| formula | symmetry | expt. | functional | result |
|---|---|---|---|---|
| YReBeB₃ | Pbam, No. 55 | - | r²SCAN | density 8.00 g/cm³; energy above competing phases 92 meV/atom; cohesive energy 6.19 eV/atom; states at Fermi level 0.01 per eV per atom |
| Na₂ZnB₆ | P4/mmm, No. 123 | - | r²SCAN | density 2.51 g/cm³; energy above competing phases 58 meV/atom; cohesive energy 4.58 eV/atom; states at Fermi level 0.13 per eV per atom |
| Ge₄MoReN₈ | Pmma, No. 51 | - | r²SCAN | density 7.07 g/cm³; energy above competing phases 17 meV/atom; cohesive energy 4.98 eV/atom; states at Fermi level 0.09 per eV per atom |
| Y3N2S | P-3m1 | - | r²SCAN | density 5.42 g/cm³; energy above competing phases -1 meV/atom; cohesive energy 6.21 eV/atom; states at Fermi level 0.18 per eV per atom |
| HoScNi | Pnma, No. 62 | - | r²SCAN | density 7.24 g/cm³; energy above competing phases -2 meV/atom; states at Fermi level 0.92 per eV per atom |
| Sc₇Ti₂TaN₁₀ | P1̄, No. 2 | - | r²SCAN | density 5.63 g/cm³; energy above competing phases 16 meV/atom; cohesive energy 6.72 eV/atom; states at Fermi level 0.24 per eV per atom |
| Mo₂O₅Cl₂ | Cmc2₁, No. 36 | - | r²SCAN | density 3.45 g/cm³; energy above competing phases 10 meV/atom; cohesive energy 4.93 eV/atom |
| orthorhombic CaHfO₃ | Pnma, No. 62 | - | r²SCAN | density 6.98 g/cm³; energy above competing phases -38 meV/atom; cohesive energy 7.05 eV/atom |
| TbBiV₂W₂O₁₂ | Pc, No. 7 | - | r2SCAN+U | density 7.93 g/cm³; energy above competing phases -1 meV/atom |
| BeCd₂ZnAs₈ | C222, No. 21 | - | r2SCAN+rVV10 | density 5.65 g/cm³; energy above competing phases 76 meV/atom; cohesive energy 2.83 eV/atom |
| NbO | Pm3̄m, No. 221 | density 7.3 g/cm³ (X-ray), cohesive energy 7.3 eV per atom (heat of atomization of crystalline solid) | r²SCAN | density 7.23 g/cm³; energy above competing phases -51 meV/atom; cohesive energy 6.85 eV/atom; states at Fermi level 0.35 per eV per atom |
| Fe₂Co | C2/m, No. 12 | - | r²SCAN | density 8.22 g/cm³; energy above competing phases 0 meV/atom; cohesive energy 4.85 eV/atom; states at Fermi level 0.31 per eV per atom |
| Pr₂RuCd₄ | P4/nmm, No. 129 | - | r²SCAN | density 8.50 g/cm³; energy above competing phases 65 meV/atom; states at Fermi level 0.14 per eV per atom |
| hollandite KIr₄O₈ | I4/m, No. 87 | - | GGA-PBEsol | density 10.02 g/cm³; energy above competing phases 48 meV/atom; states at Fermi level 0.66 per eV per atom |
| FeTi₆TaO₁₆ | C2/m, No. 12 | - | r2SCAN+U | density 5.08 g/cm³; energy above competing phases 15 meV/atom |
| AgCu2Sc3Se6 | C2/m | - | r²SCAN | density 5.46 g/cm³; energy above competing phases 18 meV/atom; cohesive energy 4.43 eV/atom |